Computed values

Calculations on CaNiSi (P213) with DFT-r2SCAN yield a C_abs/V of a small sphere in water (400–700 nm) of 21 μm²/μm³ and a C_abs/V of a small sphere in water (700–1350 nm) of 5.2 μm²/μm³.
Calculations on MnCr2TaO8 (Cmmm) with r2SCAN+U yield a slope of Eg versus pressure of -2.2 meV/GPa, a calculated volumetric deformation potential of the energy gap of 0.49 eV, a calculated dE_g^dir/d ln V of 0.36 eV, a logarithmic volume derivative of the magnetic moment of 0.63 and a bulk modulus under hydrostatic loading of 225 GPa.
With DFT-r2SCAN, we obtain for Y2NiZn5 (Cmcm) a ρλ figure of merit along the worst transport axis of 33.4 ×10⁻¹⁶ Ω m².
Calculations on PdBiAs (P213) with DFT-r2SCAN yield a Fermi-level DOS including spin-orbit effects of 0.32 per eV per atom.
Calculations on RbSrFe2Br8 (P1) with DFT-HSE06 yield a calculated bandgap energy of 1.5 eV.
Calculations on Na3In3OsO8 (R-3m) with DFT-r2SCAN yield a ΔHf of -1.7 eV per atom.
With DFT-r2SCAN, we obtain for YInSn (P3m1) an ωp of 1.79 eV, a root-mean-square Fermi velocity of 6.08 ×10⁵ m/s, a product of resistivity and mean free path of 103 ×10⁻¹⁶ Ω m², a lowest plasma frequency ωp of 1.74 eV, a maximum plasma frequency of 1.81 eV and a ρλ along the most favorable axis of 100 ×10⁻¹⁶ Ω m².
Calculations on Ca2PtAuN (P4/mmm) with DFT-r2SCAN yield an average volume per atom of 19 Å³/atom.
With DFT-r2SCAN, we obtain for Y2NiIr (P2_1/m) a calculated bandgap energy of 0.0 eV.
Calculations on CaY2MgO (P4/mmm) with DFT-r2SCAN yield an Im ε_inter at ħω = 3 eV of 7.1 and an Im ε_inter at ħω = 5 eV of 2.8.
Calculations on SrTeCl6 (R-3) with r2SCAN with spin–orbit coupling yield a spin splitting of the valence band of 0.00 meV, a valence-band spin-splitting strength αv of 0.00 eV Å, a SOC-induced conduction-band spin splitting of 0.00 meV and a spin-splitting parameter α of the conduction band of 0.00 eV Å.
With DFT-HSE06, we obtain for KHgRuCl6 (P312) a calculated Eg (direct) of 1.86 eV.
Calculations on CaY2Te3 (Immm) with r2SCAN+rVV10 yield a C_abs/V of a small sphere in water (400–700 nm) of 11 μm²/μm³ and a C_abs/V of a small sphere in water (700–1350 nm) of 28 μm²/μm³.
With DFT-r2SCAN, we obtain for Ba6AgIn3 (P2_1/m) a Ba 5d PDOS at EF (states/eV/Ba atom) of 0.64, an Ag 4d PDOS at EF (states/eV/Ag atom) of 0.023, an In 5s PDOS at EF (states/eV/In atom) of 0.039 and an In 5p PDOS at EF (states/eV/In atom) of 0.46.
With r2SCAN+rVV10 shifted to the HSE06 gap, we obtain for KY3Ag2Se6 (C2/m) a calculated onset–gap separation (E_onset − E_gap) of 0.53 eV, a direct-transition absorption onset at α = 10 × 10⁴ cm⁻¹ of 3.34 eV, a direct optical absorption coefficient α at λ = 589 nm of 0.00 per μm and a limiting efficiency of a 0.5-micrometre-thick solar cell based on the direct absorption spectrum of 4.2 %.
With r2SCAN+rVV10, we obtain for NaAg3Br4 (I-42m) a hole effective mass in the ab plane of 1.5 m0 and a mh* (∥ c) of 1.6 m0.
Calculations on Mn3S4 (Fd-3m) with DFT-r2SCAN yield a Mn 3d PDOS at EF (states/eV/Mn atom) of 0.44 and a S 3p PDOS at EF (states/eV/S atom) of 0.50.
With DFT-r2SCAN, we obtain for Zr2Co3CuAl2 (P3m1) an electronic DOS at the Fermi energy of 0.54 per eV per atom.
Calculations on BiInSnBr6 (P-31c) with r2SCAN+rVV10 yield an energy above the convex hull of 78 meV per atom, a cohesive energy of the solid of 2.72 eV per atom, a theoretical density of 4.62 g/cm3 and a formation energy with SOC of -0.721 eV per atom.
With DFT-r2SCAN, we obtain for Ce2Fe12Co5 (R-3m) a cobalt 3d occupation number per atom of 7.8 and a Co 3d-band center vs. EF (occupied states) of -2.67 eV.
Calculations on Ca2MgCu4Si3 (P-4m2) with DFT-r2SCAN yield a second-order elastic constant C11 of 162 GPa, a second-order elastic constant C12 of 30.8 GPa, a second-order elastic constant C13 of 66.6 GPa, a second-order elastic constant C33 of 130 GPa, a second-order elastic constant C44 of 42.6 GPa and a second-order elastic constant C66 of 40.3 GPa.
With DFT-r2SCAN, we obtain for Fe3Se4 (P-1) a Fe 3d PDOS at EF (states/eV/Fe atom) of 0.35 and a Se 4p PDOS at EF (states/eV/Se atom) of 0.26.
Calculations on SrCa2LaAu4 (R-3m) with DFT-r2SCAN yield a reflectance dip wavelength of 460 nm and a dip reflectance of 15 %.
With DFT-HSE06, we obtain for C19H15NOS2 (P2_1) a calculated Eg (direct) of 4.10 eV and a calculated band gap with SOC of 4.05 eV.